Calculated properties

[PBE0-D3(BJ) on r2SCAN+rVV10 geometries] densified form of amorphous SiO2, reaction Si-O + NH3 → Si-NH2 + H-O of one molecule with one Si-O bond, local geometry of one site selected for a low transition state: Si–O 1.65 Å, Si–O–Si 123°, 4 O nearest neighbours at the attacked Si, 2 Si at the leaving O (remark: barely checked against measurements; the glass is a bond-switching model; probably about 0.2 eV too low, to judge by coupled cluster on molecules): transition-state energy relative to the gas-phase molecule and pristine glass = 0.21 eV, activation energy relative to the molecule's lowest-energy state next to the bond = 0.87 eV